r²SCAN+U run on CrMoO3F3 [R3, no. 146] finished: heat of formation = -2.48 eV atom⁻¹
r²SCAN run on GdBiAl2O6 [R3, no. 146] finished: volume = 10.6 Å^3/atom
HSE06 run on CsAlMo2O8 [P-3m1] finished: computed direct band gap = 5.59 eV, density = 3.56 g/cm^3, decomposition energy (negative if stable) = -29 meV/atom
r²SCAN+rVV10 run on Tl3CdSbO5 [C2/m, no. 12] finished: energy per unit area required to peel a layer from the bulk = 17.2 meV/Å²